r2SCAN+rVV10 gives a two-dimensional (2D) nanosheet of SnF4 (I4/mmm, No. 139) (3 layers) a calculated band gap of 4.42 eV.

PBE+D3(BJ) predicts that a sheet of Zn2PBr (R3m) (3 layers) has a mean distance to the nearest neighbour of 2.363 Å, a height between the outermost atoms of 17.24 Å and a mean spacing of the layers of 6.802 Å.

PBEsol predicts that the (10-10) surface of TiMoN2 (P-3m1) (9.8 Å film) has a surface energy of 2.23 J/m2.

PBEsol predicts that the InGaNSb (11-20) surface (R3m, No. 160) (9.7 Å film) has a mean distance to the nearest neighbour of 2.145 Å, a distance between the film's outermost nuclei of 9.005 Å and a shortest distance between two atoms of 1.848 Å.

PBE+D3(BJ) predicts that a sheet of ZrSnS2Se2 (P2/m) (2 layers) has a cleavage energy of 0.40 J/m2.

LDA predicts that a two-dimensional (2D) nanosheet of TiS2 (P-3m1, No. 164) (1 layer) (remark: doubtful) has a work function of 5.88 eV.

PBE+D3(BJ) gives a neutral tungsten-site vacancy (site 1 of 3) in ordered W0.75Mo0.25Se2 (Pmm2, No. 25) (24-atom cell) (remark: doubtful: the moment doesn't fit the electron count, so bands are partly filled on this k-mesh) a net spin moment of the cell of 0.750 μB and a largest spin moment on one atom of 0.098 μB.

PBE+D3(BJ) gives the AgPAsI (110) surface (Pmm2, No. 25) (11.0 Å film) (remark: doubtful: it includes the strain energy of another functional's geometry) a surface energy of 0.07 J/m2.

r2SCAN predicts that a two-dimensional (2D) nanosheet of MoSeTe (P63mc, No. 186) (3 layers) (remark: doubtful) has an ionization energy of 3.59 eV.

HSEsol predicts that the ordered PbS0.5Se0.5 (110) surface (P4/mmm, No. 123) (12.0 Å film) has an ionization energy of 4.77 eV.

HSE06 gives the tetragonal zircon BiVO4 (110) surface (I41/amd, No. 141) (5.2 Å film) a calculated smallest direct gap of 4.751 eV.

PBE predicts that a scandium atom occupying an yttrium lattice site in M-YTaO4 (C2/c, No. 15) (1 in 4) has a substitution energy of 1.03 eV.